Simulation summary

| Formula | Symmetry | Functional | Remark | Result |
|---|---|---|---|---|
| ordered PbHf0.5Ti0.5O3 | I4mm | MACE-MPA-0 (machine-learned potential) | without LO-TO splitting | highest phonon wavenumber at q = 0 (without LO–TO splitting) 769 1/cm |
| LuCo3B2 | P6/mmm | DFT-PBEsol | without LO-TO splitting | highest phonon wavenumber at q = 0 (without LO–TO splitting) 643 1/cm |
| KAlZr2O6 | P4/mmm | MACE-MPA-0 (machine-learned potential) | - | mean atomic volume 14.4 A^3/atom |
| TiSnS4 | P-3m1 | DFT-PBE | - | calculated Eg^dir 0.488 eV |